First-principles data

the reaction SiF3I* → SiF2I* + F* on Si-terminated TaSi2(10-12) by harmonic transition-state theory on optB88-vdW//rev-vdW-DF2 (remark: the same calculation in rev-vdW-DF2 missed its lab check on barriers; a lower path, on which other bonds change too, may exist) → 200 °C forward rate constant, log10(k/s⁻¹) 4.0, 300 °C forward rate constant, log10(k/s⁻¹) 5.4, 400 °C forward rate constant, log10(k/s⁻¹) 6.4, log10(k_rev/s⁻¹) at 300 °C, per site at unit coverages 0.5, reactive sticking coefficient at 300 °C (log10) -7.3
α-Ga2O3 in R-3c, vacancy on Ga's site, charge -3, no free-carrier scattering, 1e20 defects/cm³, averaged over directions by HSE06 (partly with r²SCAN force constants) + T-matrix and Boltzmann transport (remark: the same calculation in r2SCAN missed its lab check on dopants that give free carriers; the defect's scattering is probably a little low; the change in the bonds probably reaches beyond the atoms calculated; a lower structure may have been missed; this charge state may not be the stable one) → lattice thermal conductivity at room temperature with a boundary scattering length of 20 nm 4.84 W/(m·K), lattice thermal conductivity at room temperature with a boundary scattering length of 100 nm 6.94 W/(m·K), lattice thermal conductivity at room temperature with a boundary scattering length of 1000 nm 9.86 W/(m·K)
second transition state in the aqueous cleavage of the Si-N bond of Si(NHSiH3)(OSiH3)(OH)-NHSiH3 (a cluster model of silicon oxynitride) by H3PO4, 3 further explicit waters, etchant at 1 mol/L, associative path; at this point: Si-N breaks by ωB97M-V/SMD//B3LYP-D4 → Si(central)–N(leaving) Wiberg index 0.16, partial charge on the central Si from IAO population analysis 1.84 e, q_IAO(leaving N) -0.98 e
silicon dangling bond back-bonded to three carbon atoms near the interface of Al₂O₃ with the (0001) face of 4H-SiC, 0.9 Å into the 4H-SiC from interface 1, the Si face, (0001), of 4H-SiC against Al2O3, total charge +1, reaction: among the atoms of Si-H + H in a bond of the channel, a step that breaks C-H, Si-H and Al-O and forms O-H by HSE06 (remark: one path at one site in one model; an end point may not be fully relaxed; not checked against measurements) → energy of the initial state relative to the neutral dangling bond alone, H2 in the gas and a hole at the valence edge of 4H-SiC -1.16 eV
bond scission in CH₃NH₂* yielding CH₃NH* + H* on Si-terminated TiSi(210) (axes chosen so that b < c < a) by optB88-vdW//rev-vdW-DF2 (remark: not checked against measurements) → reaction energy for separately adsorbed reactants and products 0.26 eV
amorphous mixed oxide of indium, gallium and zinc in the atomic proportions 4:2:3, O atom (bonded to 2 In and 1 Ga; to 2 In, 1 Ga and 1 Zn without the defect; 2.27 Å from the defect) at an O vacancy (charge +2; the missing O was bonded to 2 In, 1 Ga and 1 Zn; nearest metals Zn at 2.0 Å, In at 2.3 Å, In at 2.4 Å, Ga at 2.5 Å and Ga at 2.7 Å) by HSE06 on r²SCAN geometries (remark: such values missed their lab check; a learned potential made the glass) → ¹⁷O quadrupole coupling C_Q (eQV_zz/h) 5.47 MHz
HfO₂ with the monoclinic P21/c structure, Sc acceptors on 12.5% of the cation sublattice, O-site vacancies (3.12%) providing charge compensation, clamped to the polar phase's (111) plane at +2% biaxial strain, in its own lowest orientation, one quasi-random Hf28Sc4O62 cell by LDA (remark: not checked against measurements) → min(a_pc, b_pc, c_pc) 4.897 Å, intermediate-length cell edge in the pseudocubic setting 5.042 Å, length of the longest pseudocubic cell edge 5.259 Å
Co(0001) with a terrace Br coverage of 4.8 nm⁻², etch step *CoBr + *Br → CoBr2(g) (the Co is an adatom, and takes Br from the terrace), 0.84 nm² cell by r²SCAN+rVV10 (remark: not checked against measurements; the open-shell product is less sure; the product is barely a minimum) → E_des(product) 3.00 eV
gas-phase dissociative electron attachment e⁻ + ZnEt(NEt2) → ZnEt + NEt2⁻ by B2GP-PLYP-D3(BJ)//ωB97X-D3(BJ) (remark: not checked against measurements) → 0 K thermochemical limit for the reaction 2.37 eV
the reaction SiHCH3* → SiCH3* + H* on Ru/Si-terminated CsCl-type RuSi(110) by harmonic transition-state theory on RPBE//rev-vdW-DF2 → 200 °C forward rate constant, log10(k/s⁻¹) 10.3, 300 °C forward rate constant, log10(k/s⁻¹) 10.9, 400 °C forward rate constant, log10(k/s⁻¹) 11.4, log10(k_rev/s⁻¹) at 300 °C, per site at unit coverages 10.2
HF/α-Al₂O₃(0001) adsorption system (2.9 molecules nm⁻², initially clean surface), 1.37 nm² cell by RPBE//r²SCAN+rVV10 → vacuum level shift relative to the unmodified surface, referenced to the electrostatic potential deep in the slab 2.18 eV
the sublimation 1/3 Cu3(C5H4F3N2)3(s) → CuC5F3H4N2(g) (C5H4F3N2 has SMILES Cc1cc(C(F)(F)F)n[n-]1), molecular crystal, space group Cc, 2 formula units per primitive cell by r²SCAN+rVV10//rev-vdW-DF2 (remark: the same calculation in rev-vdW-DF2 missed its lab check on differences between like compounds) → energy of sublimation in the static-lattice approximation 357.1 kJ mol⁻¹, estimated sublimation enthalpy ΔH_sub at 298 K (static ΔE_sub − 2RT) 352.2 kJ mol⁻¹
the reaction SiH2Cl2* → SiHCl2* + H* on Si-terminated C54-TiSi2(111) precovered with 10.3 Cl per nm², 1.36 nm² cell by harmonic transition-state theory on optB88-vdW//rev-vdW-DF2 (remark: the same calculation in rev-vdW-DF2 missed its lab check on clean surfaces' barriers; the surface itself rearranges; the layer rearranges into a lower form than its reference; an adsorbed state may be short-lived; the layer has a lower arrangement that the search missed; counts from the reactant's rearranged layer; the top may be too high, as its layer is in a higher form than the reactant's; may include a further rebuilding of the surface) → 200 °C forward rate constant, log10(k/s⁻¹) -4.2, 300 °C forward rate constant, log10(k/s⁻¹) -1.4, 400 °C forward rate constant, log10(k/s⁻¹) 0.6
Y₃Cu₄Si₄ in No. 71, r2SCAN structure, axes a < b < c by r²SCAN + spin-orbit coupling + Boltzmann transport with a constant relaxation time (remark: the same calculation in r2SCAN missed its lab check on Hall coefficients for a constant mean free path; so anisotropic that a polycrystal's value can lie far from the mean) → ordinary low-field Hall coefficient R_H for B ∥ a at 295 K (negative for electrons) 4.04 ×10⁻¹⁰ m³/C, weak-field ordinary Hall coefficient at 295 K with the magnetic field along the b axis 0.686 ×10⁻¹⁰ m³/C, normal Hall coefficient at 295 K in a weak magnetic field parallel to c (negative for n-type conduction) 9.59 ×10⁻¹⁰ m³/C, direction-averaged ordinary low-field Hall coefficient R_H at 295 K (negative for electrons) 4.77 ×10⁻¹⁰ m³/C
Si0.5Ge0.5(100)-(2×1), with one H on each dimer atom, Cl atom (in ClH2Si; bonded to Si) of the adsorbed product of the step Si-H* + SiH2Cl2 → Si-SiH2Cl* + HCl, coverage 0.82 per nm² by r²SCAN+rVV10 (remark: one random arrangement of the alloy; the product may have lower forms) → d(Cl–Si) 2.07 Å, vertical position with respect to the top non-H surface atom prior to adsorption 3.2 Å
O-decorated Σ11 (113)[11̄0] STGB of FCC Ir, 1.17 solute atoms per nm² by PBEsol (remark: the same calculation in r2SCAN missed its lab check) → minimum segregation energy over all sites, relative to the most stable bulk Ir site (negative if bound) -0.71 eV
α-cristobalite SiO₂(101) surface with 4.9 single silanol groups per nm², surface O atom (bonded to H and Si, and to In of the adsorbate; donating an H bond to O; 0.2 Å below the adsorbate-free surface's top heavy atom) beside intact adsorbed InMe3, coverage 0.61 per nm² by r²SCAN ΔSCF on r²SCAN+rVV10 geometries (remark: its lab check passed, but had no case like this) → O 1s core-electron binding energy (CEBE) from the adsorbate-free substrate's vacuum level on a scale anchored to one measured line 538.77 eV, ΔE_B(O 1s) relative to the substrate line 0.80 eV, O 1s initial-state shift vs. the substrate line 0.64 eV, screening component of the substrate-referenced oxygen 1s binding-energy shift 0.16 eV
wurtzite-type GaN with zinc substituted on 33.3% and tantalum on 16.7% of the cation sites, stress-free, one quasi-random Ga24Zn16Ta8N48 cell, uniform polarization reversal through the layered hexagonal structure by r²SCAN+rVV10 → mean distance moved by the anions relative to the cations 1.216 Å, effective charge of an anion over its travel -3.01 e
fluorinated (111) facet of bixbyite In₂O₃ carrying 3.4 F per square nanometre, reaction InH3* → In vacancy + InH3(g) at a top In atom (originally bonded to 3 O and 3 F), 1.78 nm² cell by rev-vdW-DF2//r²SCAN+rVV10 (remark: not checked against measurements; a state may be metastable) → desorption energy of the etching product 2.42 eV
bare W(110) slab, MoOCl4 adsorbed on a full inhibitor layer of trimethoxy(propyl)silane (bound by Si(nPr)(OMe)3 → SiC5H13O2* + CH2O* + ½ H2; 2.0 per nm²), less one molecule per cell,, 1.48 nm² cell by transition-state theory on rev-vdW-DF2//r²SCAN+rVV10 (remark: not checked against measurements; the reference layer relaxed to a lower form; with estimated vibrations) → k_B T² d ln k_des/dT for molecular desorption at 400 °C 5.72 eV, base-10 logarithm of the rate constant for desorption of the intact molecule in s⁻¹ at 250 °C -37.2, base-10 logarithm of the rate constant for desorption of the intact molecule in s⁻¹ at 400 °C -24.9, base-10 logarithm of the rate constant for desorption of the intact molecule in s⁻¹ at 550 °C -17.1
gas-phase reaction XeF2 → XeF + F by a collision-limit estimate on CCSD(T)//PBE0-D3(BJ) (remark: not checked against measurements) → log₁₀ of the upper-bound high-pressure-limit rate coefficient in s⁻¹ at 200 °C -8.5, log₁₀ of the upper-bound high-pressure-limit rate coefficient in s⁻¹ at 300 °C -4.0, log₁₀ of the upper-bound high-pressure-limit rate coefficient in s⁻¹ at 400 °C -0.8
single gas-phase pair of neutral Pd and Os atoms, lowest electronic state found, positive if the Os end is positive by scalar-relativistic r²SCAN → dipole moment with the atoms 0.4 Å apart -1.48 D, dipole moment with the atoms 0.45 Å apart 0.87 D, dipole moment with the atoms 0.5 Å apart -0.23 D, dipole moment with the atoms 0.6 Å apart 0.25 D, dipole moment with the atoms 0.7 Å apart -0.24 D, dipole moment with the atoms 0.8 Å apart 1.08 D
BaSn₅ in No. 191, r2SCAN structure by PBEsol + Boltzmann transport with a constant mean free path (remark: not checked against measurements) → three-axis-averaged transverse orbital Δρ/ρ(0) at Bℓ = 100 T nm (ℓ the mean free path) 4.6 %, three-axis-averaged transverse orbital Δρ/ρ(0) at Bℓ = 1000 T nm (ℓ the mean free path) 89 %, orbital magnetoresistance with field parallel to current (average of three axes, B times mean free path = 100 T nm) 2.2 %, orbital magnetoresistance with field parallel to current (average of three axes, B times mean free path = 1000 T nm) 23 %
BBB(ads) → B2(ads) + B(ads) on NiSi(111) with mixed Ni/Si termination by harmonic transition-state theory on optB88-vdW//rev-vdW-DF2 (remark: the same calculation in rev-vdW-DF2 missed its lab check on barriers; the surface itself rearranges; the saddle has no imaginary mode on a rigid slab; the barrier may be too low, as DFT didn't follow the whole path) → 200 °C forward rate constant, log10(k/s⁻¹) 4.4, 300 °C forward rate constant, log10(k/s⁻¹) 5.9, 400 °C forward rate constant, log10(k/s⁻¹) 7.0